Computed values

Crystal & Symmetry & Case & Theory & Remark & Energy per atom referenced to the Pm-ordered phase with 50% unlike pairs [meV per atom] \\
\hline
monoclinic Mo$_4$S$_5$Se$_3$ & #6 & Pm atomic arrangement with 35% mixed pairs & r2SCAN+rVV10 & doubtful: it includes the strain energy of another functional's geometry & 5.995 \\
Sn4S5Se3 & Pm & Pm order with 33% unlike pairs & PBE+D3(BJ) & - & 2.611 \\
monoclinic In$_2$SeS & #8 & - & r2SCAN+rVV10 & doubtful: it includes the strain energy of another functional's geometry & 1.527 \\